AM05 run on lithium yttrium platinum silicide LiYPtSi (F-43m) finished: lowest zone-center optical phonon frequency (negative if imaginary) = 152.2 cm⁻¹
SevenNet-l3i5 (machine-learned potential) run on SnGe3 (R-3m), +3% uniaxial strain along [11-20] (remark: without LO-TO splitting) finished: highest Γ-point phonon frequency = 223 cm⁻¹
optB88-vdW run on cesium lithium hydride CsLiH2 (R3m) (remark: without LO-TO splitting) finished: highest Γ-point phonon frequency = 842 cm⁻¹
PBEsol run on PoGa2Te4 (I4/m) finished: Θ_D (elastic) = 176.7 K
vdW-DF3-opt2 run on Hg2Zn3S3Se2 (R3m) finished: ΔH_f = -0.5 eV atom⁻¹
PBEsol run on zirconium platinum phosphide Zr3Pt4P4 (I-42m) finished: compression modulus = 133 GPa
EAM (force field) run on Fe4Ag5 (I4/mmm) finished: atomic volume = 15 Å³/atom
r²SCAN+D3(BJ)-ATM run on scandium zinc titanium oxide Sc2ZnTiO6 (R-3) finished: ΔH_f = -3.2 eV atom⁻¹
PET-OMAD-S+D3(BJ) (machine-learned potential) run on AsTe2 (C2/m) (remark: without LO-TO splitting) finished: highest Γ-point phonon frequency = 192 cm⁻¹
PBEsol run on CaMgS2 (P4/mmm), +2.4% biaxial strain in the (001) plane finished: calculated lowest direct bandgap = 2.112 eV
PBEsol run on CsKPdI2Cl2 (P2/m) finished: directional harmonic mean hole mass ⟨1/m_h*⟩⁻¹ = 1.324 m_0, arithmetic mean of the Voigt and Reuss shear moduli = 6.19 GPa, VRH Young's modulus = 15.69 GPa, highest Γ-point phonon frequency of the simulation cell = 324.3 cm⁻¹, polycrystalline Poisson's ratio ν (Hill average) = 0.267, v_L (polycrystal) = 2.213 km/s
r2SCAN run on CuInSn (F-43m) finished: ΔH_f = 0.0 eV atom⁻¹